DFT results

crystal, case, theory, remark, electric quadrupole interaction constant C_Q(⁶⁷Zn) [MHz], EFG asymmetry parameter η
a-InGaZnO (In:Ga:Zn = 1:3:2), "Zn atom (neighbours O at 1.84, 1.89 and 1.95 Å; nearest metal Ga at 2.91 Å; 2.4 Å from the defect) at an O vacancy (charge +2; the missing O was bonded to 1 Ga and 2 Zn; nearest metals Zn at 2.4 Å, Zn at 2.6 Å, Ga at 2.8 Å, Ga at 3.4 Å and Ga at 3.4 Å)", LAK on r2SCAN geometries, such values missed their lab check; a learned potential made the glass, 53.9, 0.40